DFT results

According to PET-OMAD-S (machine-learned potential), In₂Mg (Cmmm) has a maximum phonon frequency at Γ (simulation cell) of 237.5 cm⁻¹. At the HSE06 level, ScYNiSiO₆ (R3) shows a maximum phonon frequency at Γ (simulation cell) of 774.7 cm⁻¹, a largest local magnetic moment (spin contribution) of 1.735 μB and a ΔE_mix vs. R-3 NiY₂SiO₆ and R-3 NiSc₂SiO₆ of 8.408 meV atom⁻¹. At the r2SCAN level, K2Cd2SPo2 (C2/m) shows a maximum phonon frequency at Γ (simulation cell) of 314.2 cm⁻¹. At the SevenNet-l3i5 (machine-learned potential) level, Pt₂B (P4/mmm) shows a maximum phonon frequency at Γ (simulation cell) of 241.4 cm⁻¹. At the r2SCAN level, zincblende SiGe shows a maximum phonon frequency at Γ (simulation cell) of 414.6 cm⁻¹. At the GFN1-xTB (tight binding) level, SnSi3 (Pmm2) shows a maximum phonon frequency at Γ (simulation cell) of 482.0 cm⁻¹. According to MACE-MPA-0 (machine-learned potential), cubic double perovskite WMnSr₂O₆ has a maximum phonon frequency at Γ (simulation cell) of 814.4 cm⁻¹. At the PBEsol level, cinnabar-type HgSe (P3121) shows a maximum phonon frequency at Γ (simulation cell) of 211.2 cm⁻¹. At the r2SCAN level, Si2GeS6 (Fdd2) shows a maximum phonon frequency at Γ (simulation cell) of 597.3 cm⁻¹ and a ΔE_mix vs. Fdd2 GeS₂ and Fdd2 SiS₂ of -3.731 meV atom⁻¹. According to HSE06+D3, Au2Al2SeS3 (Pm) has a maximum phonon frequency at Γ (simulation cell) of 505.0 cm⁻¹ and a ΔE_mix vs. Pccm AuAlS₂ and Pccm AuAlSe₂ of 1.119 meV atom⁻¹. At the HSE06 level, Ag₂CuLu₃O₆ (C2/m) shows a maximum phonon frequency at Γ (simulation cell) of 638.5 cm⁻¹ and a ΔE_mix vs. R-3m LuCuO₂ and R-3m LuAgO₂ of 13.59 meV atom⁻¹. According to PET-OMAD-S (machine-learned potential), InGa₂NSbAs (Cm) has a maximum phonon frequency at Γ (simulation cell) of 580.2 cm⁻¹ and a ΔE_mix vs. Imm2 Ga₂InNSb₂ and Imm2 Ga₂InNAs₂ of 10.92 meV atom⁻¹. According to LDA, BiInTe₂ (C2/m) has a maximum phonon frequency at Γ (simulation cell) of 163.9 cm⁻¹. According to optB88-vdW, Au₃Cu₃As₂ (Fmmm) has a maximum phonon frequency at Γ (simulation cell) of 336.2 cm⁻¹. At the SevenNet-l3i5 (machine-learned potential) level, Ga₂Al₂N₂PAs (Fmm2) shows a maximum phonon frequency at Γ (simulation cell) of 543.0 cm⁻¹ and a ΔE_mix vs. I-42m Ga₄N₂PAs and I-42m Al₄N₂PAs of -10.35 meV atom⁻¹. At the r2SCAN level, SnCd₂GeAs₄ (I-4) shows a maximum phonon frequency at Γ (simulation cell) of 251.8 cm⁻¹ and a ΔE_mix vs. I-42d CdSnAs₂ and I-42d CdGeAs₂ of 3.342 meV atom⁻¹. At the r2SCAN level, GeSb₃ (R-3m) shows a maximum phonon frequency at Γ (simulation cell) of 166.6 cm⁻¹. At the PET-OMat-S (machine-learned potential) level, Be₃ZnMg₂As₃H₃ (R3) shows a maximum phonon frequency at Γ (simulation cell) of 1564 cm⁻¹. At the PBEsol level, RbKSr2Sb2 (P4mm) shows a maximum phonon frequency at Γ (simulation cell) of 153.0 cm⁻¹. At the PBEsol level, pyrite-type TiO2 (Pa-3) shows a maximum phonon frequency at Γ (simulation cell) of 669.9 cm⁻¹. At the HSE06 level, SnNi₂Ge₃ (Pn-3m) shows a maximum phonon frequency at Γ (simulation cell) of 256.4 cm⁻¹ and a ΔE_mix vs. Fm-3m NiSn₂ and Fm-3m NiGe₂ of 42.73 meV atom⁻¹. At the r2SCAN+D3(BJ) level, GeTeI (P-1) shows a maximum phonon frequency at Γ (simulation cell) of 277.5 cm⁻¹. According to PET-MAD-S 1.6 (machine-learned potential), KBrF₂ (C2/m) has a maximum phonon frequency at Γ (simulation cell) of 476.2 cm⁻¹. According to r2SCAN, Mg3BeTe4 (P-43m) has a maximum phonon frequency at Γ (simulation cell) of 391.3 cm⁻¹ and a ΔE_mix vs. F-43m BeTe and F-43m MgTe of 41.50 meV atom⁻¹.